Al(C2H5)Cp adsorbed on Al/Sc-terminated Al3Sc(111) by rev-vdW-DF2 (remark: some starts fell apart, so it may be short-lived) => shortest Al-Al bond length at the adsorbate/surface interface 2.59 Å, shortest adsorbate-to-substrate Al–Sc bond distance 2.83 Å, shortest adsorbate-to-substrate C–Sc bond distance 2.76 Å, r_max(Al–C), adsorbate-internal bonds 2.52 Å, longest intra-adsorbate C-C bond length 1.54 Å
AlCp adsorbed on Al-terminated θ-CuAl2(001) precovered with 10.9 Al per nm², surface cell area 1.46 nm² by rev-vdW-DF2 => shortest Al-Al bond length at the adsorbate/surface interface 2.65 Å, shortest adsorbate-to-substrate C–Al bond distance 2.23 Å, longest intra-adsorbate C-C bond length 1.44 Å, Al–C bond length in the adsorbate 2.40 Å